Simulation summary

reduced-density amorphous InGaZnO$_4$ (ρ = 5.53 g cm⁻³), In atom (bonded to 5 O; 2.62 Å from the defect) at interstitial H (charge +1; as a hydroxyl; nearest metals In at 2.6 Å, In at 2.6 Å, Ga at 2.8 Å, Zn at 3.1 Å and In at 3.1 Å) / DFT-r2SCAN (remark: not checked against measurements; a learned potential made the glass; includes a lasting rearrangement of the glass; without the cell's charged background, about 0.2 eV higher per unit of positive charge; with the core hole its sign may differ) / initial-state In 1s core-level shift (CLS) from the mean In binding energy in the defect-free film: 0.37 eV / initial-state In 1s core-level shift (CLS) from the same atom's binding energy in the pristine structure: 0.02 eV